First-principles data

TiRuPt2Si5 in P3m1, trigonal (-0.75% [0001] uniaxial strain) was studied in MACE-MPA-0 (machine-learned potential), where its strain energy per atom equals 0.405 meV/atom and its applied uniaxial stress (σ > 0 for tension) equals -1.056 GPa.
CH6F6N3Sb in R-3m was studied in HSE06+D3, where its mean atomic volume equals 10.3 Å³/atom.
ZrGe in P63/mmc (started as wurtzite) was studied in SOGGA, where its density of states within about 0.2 eV of the Fermi energy equals 0.182 states/eV per atom and its energy relative to the Pnma phase equals 624.3 meV/atom.
Within SevenNet-l3i5 (machine-learned potential), Ba2AgLiTe2F2 in P-4m2, tetragonal (+4.5% shear, axes [001] and [100]) is found to have a strain energy per atom of 3.000 meV/atom and a σ_shear of 0.834 GPa.
NiAg2Cu2Ir2 in P1, triclinic (Cm chemical order, 82% hetero-pairs) was studied in PBEsol, where its mean atomic volume equals 13.5 Å³/atom.
PtTi in C2/m, monoclinic was studied in HSE06, where its density of states within about 0.4 eV of the Fermi energy equals 0.741 states/eV per atom.
Within PET-MAD-S 1.6 (machine-learned potential), Pb2SnZnTe4 in P4/mmm, tetragonal is found to have an elastic constant C44 of 11.11 GPa, a VRH Poisson's ratio of 0.278, a polycrystalline longitudinal sound velocity of 3.074 km/s, a shear sound speed (polycrystalline) of 1.704 km/s and a θ_D from the mean sound velocity of 178.2 K.
Within SevenNet-0 (machine-learned potential), YB12 (yttrium dodecaboride) in Fm-3m, cubic is found to have a ΔE_f of -0.29 eV atom⁻¹.
Ti4SnSiC2 in P-6m2 (+0.5% uniaxial strain along [11-20]) was studied in r2SCAN, where its average transverse strain equals -0.111 %.
Within r2SCAN+rVV10, γ-GeTe in Pnma (at 2 GPa) is found to have a largest Ge–ligand distance in the first coordination shell of 2.937 Å and a relative change in volume ΔV/V_0 of -5.742 %.
Within PBEsol, SrCu5Te6 in C2/m, monoclinic is found to have a density of states within about 0.4 eV of the Fermi energy of 0.427 states/eV per atom.
Mo8Cr in I4/mmm, tetragonal (-1% biaxial strain parallel to (001)) was studied in r2SCAN+rVV10, where its mean atomic volume equals 14.9 Å³/atom.
Y3InN2 in P6_3/mmc, hexagonal (external pressure of 12 GPa) was studied in PBEsol, where its mean atomic volume equals 16.8 Å³/atom.
HgZn5S4Te2 in R3, rhombohedral was studied in r2SCAN, where its computed electronic band gap equals 1.03 eV.
Within r2SCAN, FePtGa2 in P4/mmm, tetragonal (remark: doubtful: it relaxed to a cell whose proportions differ from the given one's by over 8%) is found to have a ΔE_f of -0.30 eV atom⁻¹.
Within HSE06, V3AlN in Cmcm, orthorhombic is found to have a ΔE_f of -0.72 eV atom⁻¹.
Mn2Rh3Ge in P6_3/mmc, hexagonal was studied in r2SCAN (remark: not the ground state), where its mean atomic volume equals 15.1 Å³/atom.
Within r2SCAN, Ca3ScNSb2 in Immm, orthorhombic is found to have a D_calc of 4.113 g/cc, a ⟨d_NN⟩ of 2.617 Å, an a-axis length of 4.514 Å, a b of 4.721 Å, a c-axis length of 16.02 Å and an avg. NN distance at the Sc site (2 neighbors) of 2.257 Å.
ScCsSe2 in R-3m, rhombohedral was studied in SCAN+rVV10, where its computed electronic band gap equals 1.63 eV.
Na4ZnAs2 in R-3m, rhombohedral was studied in SOGGA, where its hole effective mass (harmonic mean over directions) equals 0.650 m_0.
Ge3Si2C in Cm (+2% biaxial strain in the (001) plane, other dimensions held) was studied in GFN1-xTB (tight binding), where its strain energy per atom equals 10.40 meV/atom and its ⟨σ_∥⟩ (tension positive) equals 4.280 GPa.
HfCr3Al2C2 in P3m1, trigonal was studied in PET-OMat-S (machine-learned potential), where its mean atomic volume equals 12.5 Å³/atom.
KTlInF7 in Immm, orthorhombic (Imm2 chemical order, 100% hetero-pairs) was studied in PBEsol (remark: doubtful), where its hole effective mass (harmonic mean over directions) equals 3.269 m_0.
CuNiS2 in P6_3/mmc, hexagonal was studied in MACE-MPA-0 (machine-learned potential), where its VRH shear modulus G equals 28.42 GPa, its E_Hill equals 75.66 GPa, its elastic constant C11 equals 93.61 GPa, its elastic constant C12 equals 35.25 GPa, its elastic constant C13 equals 59.73 GPa and its elastic constant C33 equals 268.1 GPa.
Within PBEsol+SOC, PtTe5 in Cmmm is found to have a computed electronic band gap of 0.00 eV.
Within PBEsol, Cu2Nb2O7 in C2/m, monoclinic is found to have a ΔE_f of -1.81 eV atom⁻¹.
Within mBJ, MgGeZnSe3 in P3m1, trigonal is found to have a computed electronic band gap of 0.65 eV.
LaAlWO6 in P312, trigonal was studied in HSE06, where its mean atomic volume equals 12.8 Å³/atom.
Within vdW-DF2, HgPb3Se2Te2 in Cmmm, orthorhombic (+1.2% biaxial strain parallel to (010)) is found to have a computed electronic band gap of 0.00 eV.
Within HSE06, LiTaO3 (lithium tantalate) in Pnma, orthorhombic (external pressure of 3 GPa) is found to have a computed electronic band gap of 4.35 eV. Experiment gives LiTaO3 (R3c) at ambient pressure a band gap of 4.7 eV.
Within TM, Ir2Al3 in I4/mmm, tetragonal is found to have a mean atomic volume of 13.8 Å³/atom.
Ca2Al2Se5 in P-3m1 was studied in LDA, where its hole effective mass (harmonic mean over directions) equals 0.511 m_0.